First-principles data

| Formula | Space group | Theory | Result |
|---|---|---|---|
| Co3PtO6 | P2/m | r2SCAN | formation energy -1.04 eV/atom |
| KLa$_2$NbO$_6$ | P2$_1$/c | HSE06 | volume 15.8 Å³/atom |